Computed values

1. Pb2CaAsBr2Cl [P4/mmm, no. 123]: HSE06 formation energy from the elements -1.10 eV per atom
2. ZrNb2MoS8 [P3m1, no. 156]: r²SCAN+D3(BJ) formation energy from the elements -1.28 eV per atom
3. stranskiite (CuZn2As2O8): r²SCAN formation energy from the elements -1.40 eV per atom
4. Mg2Hf2As3P [Pm, no. 6]: PBEsol formation energy from the elements -0.80 eV per atom